Simulation summary

the gas-phase dissociative electron attachment e⁻ + Te(OH)(OiPr) → Te(OH) + OiPr⁻ was studied in PBE0-D3(BJ)//ωB97X-D3(BJ) (remark: not checked against measurements), where its thermochemical threshold at 0 K equals 0.69 eV.
NiAs-type nickel antimonide (r²SCAN geometry) was studied in r²SCAN with spin–orbit coupling, where its ballistic conductance per unit area across the (0001) plane equals 0.772 ×10¹⁵ S/m², its ballistic conductance per unit area across the (10-10) plane equals 0.748 ×10¹⁵ S/m², its ballistic conductance per unit area across the (11-20) plane equals 0.751 ×10¹⁵ S/m² and its ballistic conductance per unit area across the (10-11) plane equals 0.726 ×10¹⁵ S/m².
Within r2SCAN, a single oxygen vacancy with an added SH unit near the amorphous Al2O3/amorphous InGaZnO4 heterointerface (0.6 angstroms inside the Al2O3 (amorphous) from interface 1) (remark: one site in one model; a lower structure may be missing; the passivant doesn't stay bonded at the defect; includes a wider rearrangement of the stack; an unsure charge correction; not checked against measurements) is found to have a binding energy relative to an isolated SH radical (positive if bound) with the Fermi level at the valence band maximum of amorphous InGaZnO4 of 1.12 eV.
Within r2SCAN, the Ti-H pair (Ti(Si)–H(i)) in β-silicon nitride (charge -2, Cs symmetry, local vibrational mode: the 3rd highest of 7) is found to have a KE(defect H)/KE(mode) of 0.94, a fraction of the mode's kinetic energy on one N atom 2.12 Å from the defect H atom of 0.03 and an angle of the mode eigenvector to the crystallographic c axis at the defect's hydrogen atom of 89 degrees.
Ga-site Na in gallium antimonide was studied in DD-RSH-CAM (remark: this charge state isn't settled), where its nearest-neighbor Na-Sb distance (charge state 0) equals 2.88 Å, its sodium displacement from the lattice site in the 0 charge state equals 1.37 Å, its nearest-neighbor Na-Ga distance (charge state -2) equals 2.88 Å and its sodium displacement from the lattice site in the -2 charge state equals 2.34 Å.
Within rev-vdW-DF2, the CH3 adsorbate on the silicon-terminated (111) face of CoSi2 already covered by 16.1 additional silicon atoms per square nanometer (A = 1.12 nm²) (remark: this method missed its lab check on clean surfaces) is found to have an E_ads (negative if bound) of -2.76 eV and a ΔE_ads relative to the clean surface (positive = weaker adsorption) of -0.41 eV.
gaseous WClBr⁻ (sextet, anion of: bromochlorotungsten) was studied in PBE0-D3(BJ)//ωB97X-D3(BJ) (remark: a ground state's spin is unsure; the ion may have a lower form), where its relative electronic energy of the quartet state (sextet = 0) equals 0.43 eV.
The band of the N-H stretch of hydrogen-bonded NH2 bonded to Ga (3 modes per cell) on GaN(0001) with 0.75 ML NH2 and 0.25 ML NH3 on the top-layer Ga atoms (simulation cell of 1.0 nm²) was studied in r²SCAN+rVV10 (remark: the slab has an unscreened polarization field), where its intensity-weighted ⟨ν̃_harm⟩ equals 3320 cm^-1 and its ω_harm (D in place of H) equals 2415 cm^-1.
An O atom (bonded to 1 In and 3 Zn; 3.57 Å from the defect) at interstitial H (charge -1; as a hydroxyl; nearest metals Zn at 2.4 Å, Zn at 2.5 Å, Zn at 2.6 Å, In at 2.6 Å and Ga at 2.8 Å) in InGaZnO4 in the amorphous phase was studied in LAK on r²SCAN geometries (remark: such values missed their lab check; a learned potential made the glass; it may ionize in a larger cell; metals trap two of the electrons, and in HSE06 such forms are almost never as stable as charge +1), where its ¹⁷O C_Q equals 2.64 MHz.
Cl randomly substituted for Ru in cubic ruthenium aluminide [Pm-3m] (c = 6.1/100 per lattice site, or 12% relative to Ru sites only) was studied in PBEsol (remark: many defects may have changed form on relaxing), where its density of states at the Fermi level equals 0.56 states/(eV atom).
the gas-phase reaction SiF3(NMe2) → SiF2(NMe2) + F was studied in ωB97M-V//PBE0-D3(BJ), where its bond dissociation enthalpy at 298 K equals 679.0 kJ mol⁻¹, its G(products) − G(reactants) at 298 K and 1 bar equals 636 kJ mol⁻¹, its G(products) − G(reactants) at 500 K and 1 bar equals 606 kJ mol⁻¹ and its G(products) − G(reactants) at 700 K and 1 bar equals 575 kJ mol⁻¹.
Hf-site In in monoclinic hafnium oxide [P2_1/c] (charge -1, atom: Hf with 7 O at 1.99 to 2.27 Å, 3.9 Å from the defect) was studied in r²SCAN ΔSCF (remark: such values missed their lab check, which had only other elements; the frozen core may make Hf's shifts 10 to 20% too large), where its binding-energy shift of the Hf 4f photoemission peak from its position in the defect-free material equals -0.30 eV, its initial-state term of ΔE_B(Hf 4f) (defective minus perfect crystal) equals -0.30 eV and its final-state contribution to the Hf 4f core-level shift relative to the perfect crystal equals 0.00 eV.
A Zn atom (bonded to 5 O at 1.93 to 2.24 Å) in amorphous In-Zn oxide (In:Zn = 1:1) (defect-free, quenched sample 3) was studied in r²SCAN with semicore states (remark: such values missed their lab check; a learned potential made the glass), where its nuclear quadrupole coupling constant C_Q of ⁶⁷Zn equals -15.5 MHz.
Within r2SCAN, an O atom (bonded to 5 In; 2.99 Å from the defect) at interstitial H (charge +1; as a hydroxyl; nearest metals In at 2.4 Å, In at 2.6 Å, In at 2.7 Å, In at 2.7 Å and Ga at 2.9 Å) in amorphous In-Ga-O with In:Ga = 2:1 (remark: such values missed their lab check; a learned potential made the glass) is found to have a ¹⁷O C_Q of -2.15 MHz and an EFG tensor asymmetry of 0.45.
Within rev-vdW-DF2, the reaction Rh(cod)(Cp)* → Rh(cyclo[CH2CH2CHCHCH2CHCHCH])(Cp)* + H* on Rh(111) precovered with 1.3 (Cp) per nm² (1.57 nm² cell, cod: 1,5-cyclooctadiene) (remark: this method missed its lab check on clean surfaces' barriers; any barrier to entering the layer is left out) is found to have a TS energy vs. gas-phase reactant of -0.47 eV.
Within ωB97M-V//ωB97X-D3(BJ), the gas-phase dissociation Ir(EtCp)(CO)2⁺ → Ir(EtCp)(CO) + CO⁺ (remark: not checked against measurements; a ground state's spin is unsure) is found to have a fragmentation energy at 0 K of 9.87 eV.
The reaction Hf(MeCp)2Me(OMe) → Hf(MeCp)2(OMe)* + Me* (Hf(MeCp)2Me(OMe) = methoxo(methyl)bis(methylcyclopentadienyl)hafnium) at a full inhibitor layer of (dimethylamino)trimethylsilane (bound by SiMe3(NMe2) → SiC5H14N* + ½ H2; 2.0 per nm²) on W(110) (clean surface) (1.48 nm² supercell, gas pressure 10 Pa) was studied in transition-state theory on r²SCAN+rVV10 (remark: not checked against measurements; an unconfirmed saddle; the inhibitors move aside, over an unknown barrier; with estimated vibrations), where its log10 of the prefactor of the reaction from the adsorbed state in s⁻¹ at 250 °C equals 9.7 and its lg(k/s⁻¹) for the reaction starting from the adsorbed state, 250 °C equals -6.7.
CCC adsorbed on Si-terminated NiSi2(111) was studied in RPBE//rev-vdW-DF2 (remark: the same calculation in rev-vdW-DF2 missed its lab check), where its formation energy relative to CH4(g) and H2(g) equals 7.45 eV.
gaseous LuBr2 (name: lutetium dibromide) was studied in ωB97M-V without VV10//ωB97X-D3(BJ), where its magnitude of the dipole moment equals 2.32 D.
Acetylacetone (enol) adsorbed on amorphous SiO2 with 4.1×10¹⁴ OH/cm² (supercell area of 1.45 nm²) was studied in rev-vdW-DF2//r²SCAN+rVV10 (remark: not checked against measurements; one patch of a glass that a learned potential made; the slab has a lower form), where its adsorption energy for molecular (undissociated) adsorption, negative if favorable equals -1.07 eV.
the gas-phase reaction RuCp2 + Si(OH)3(Si(OH)3) → Ru(Si(OH)3)Cp + Si(OH)3(cyclo[CHCHCHCHCH]) (second reactant: a molecular model of an oxygen vacancy, which is an Si-Si bond; surface modeled: silica) was studied in transition-state theory with Eckart tunneling on ωB97M-V//ωB97X-D3(BJ) (remark: not checked against measurements; in ωB97M-V at 300 °C it's limited by the products' separation, so only an upper bound; the new group bends back onto the metal, which a surface may not allow), where its decadic logarithm of the fraction of reactive collisions in the infinite-pressure limit at 100 °C equals -36.2, its decadic logarithm of the fraction of reactive collisions in the infinite-pressure limit at 200 °C equals -28.1, its decadic logarithm of the fraction of reactive collisions in the infinite-pressure limit at 300 °C equals -22.9 and its decadic logarithm of the fraction of reactive collisions in the infinite-pressure limit at 400 °C equals -19.4.
Within PBEsol + Boltzmann transport with a constant mean free path, C15 Laves phase TaV2 (r²SCAN geometry) (remark: the same calculation in r2SCAN missed its lab check) is found to have an ordinary low-field Hall coefficient R_H at 295 K (negative for electrons) of 2.82 ×10⁻¹⁰ m³/C.
e + SrBr2 → Br + SrBr+ + 2e (dissociative ionization, gas phase) was studied in B2GP-PLYP-D3(BJ)//ωB97X-D3(BJ) (remark: not checked against measurements), where its thermochemical threshold at 0 K equals 9.84 eV.
Within scalar-relativistic PBE0, the scandium–iodine neutral-atom pair in isolation (state: lowest found, energy reference: free atoms) (remark: not checked against measurements) is found to have a pair potential V(r) at r = 0.25 Å of 11301.7 eV, a pair potential V(r) at r = 0.3 Å of 7302.2 eV, a pair potential V(r) at r = 0.35 Å of 4930.9 eV, a pair potential V(r) at r = 0.4 Å of 3466.5 eV, a pair potential V(r) at r = 0.45 Å of 2524.7 eV and a pair potential V(r) at r = 0.5 Å of 1882.7 eV.